Experiment gives OZn (phase not stated) a band gap of 3.4 eV (intrinsic, undoped).
Q: What does HSE06@PBE give for rock-salt OZn (Fm3̄m)?
A: The theoretical electronic band gap is 2.44 eV.